Calculated properties

Within HISS, N incorporated in place of trivalent Si (bonded to three Si) near the interface of the SiO2/Si(001) stack (distance from interface 2 into the Si: 0.8 Å) (remark: one site in one model; the same calculation in HSE06 missed its lab check) is found to have a Fermi energy relative to the Si VBM at which charge states 0 and -1 are equally stable of 1.40 eV. A Ga atom (bonded to 4 O; 3.23 Å from the defect) at interstitial H (charge -1; as a hydroxyl; nearest metals Zn at 2.3 Å, Zn at 2.4 Å, In at 3.0 Å, Ga at 3.0 Å and In at 3.0 Å) in InGaZnO4 quenched into the amorphous state at 270 K ps⁻¹ was studied in DFT-r2SCAN (remark: not checked against measurements; a learned potential made the glass; metals trap two of the electrons, and in HSE06 such forms are almost never as stable as charge +1; without the cell's charged background, about 0.2 eV higher per unit of positive charge; with the core hole its sign may differ), where its initial-state contribution to the Ga 1s binding energy shift from the average over Ga atoms in the defect-free film equals -0.21 eV and its initial-state ΔBE(Ga 1s) vs. the same atom without the defect equals -0.14 eV.